compound & space group & functional & optical absorption per unit volume of a small spherical particle in water between 400 and 700 nm [μm²/μm³] & optical absorption per unit volume of a small spherical particle in water between 700 and 1350 nm [μm²/μm³] \\
\hline
hexagonal Pb3Zr5Ge & P63/mcm & r2SCAN & 12 & 4.7 \\
tetragonal ZnAg4Ca5 & P4/mmm & r2SCAN & 44 & 6.8 \\
orthorhombic GaRhNb2 & Pmmm & r2SCAN & 11 & 4.8 \\
tetragonal Ir4TiLa2Si3 & P-4m2 & r2SCAN & 11 & 5.8 \\
monoclinic Hg2Rb4O & C2/m & r2SCAN & 27 & 22 \\
Fe15Co & Pm-3m & r2SCAN & 15 & 6.5 \\
triclinic Rh2Ni5V2 & P-1 & r2SCAN & 8.7 & 2.8 \\
monoclinic ordered CaAuIn1.5Ga0.5 & Cm & r2SCAN & 13 & 5.7 \\